According to HSE06, a V$_\text{In}$-N$_\text{O}$ pair in indium gallium zinc oxide in #10 (Ga and Zn ordered in rows, charge -1, spin 1/2, on the In site with 6 O at a mean 2.19 Å and the O site with 1 Ga and 3 In at a mean 2.15 Å, about C1 symmetry, nucleus: Ga with 4 O at 1.83 to 2.09 Å and 1 N at 2.00 Å, 2.0 Å from the atom with the most spin) (remark: this charge is never the stable one; the isotropic part lacks core polarization) has an A$_{iso}$(⁶⁹Ga) of -76.2 MHz and an axial hyperfine coupling constant b of ⁶⁹Ga (with A∥ = a + 2b) of 2.43 MHz.
At the rev-vdW-DF2 level, Al(CH3)3 adsorbed on Mo(110) precovered with 5.3 Cl per nm² (1.12 nm² cell) (remark: this method missed its lab check on clean surfaces; an adsorbed state may be short-lived) shows an adsorption energy ΔE$_{ads}$ (exothermic negative) of -1.17 eV and a change in E$_{ads}$ with respect to the pristine surface (positive = less strongly bound) of 0.68 eV.